DFT results

According to r²SCAN+U, the (001) surface of HgMoO4 (C2/c) has a surface energy per unit area of 0.47 J/m^2.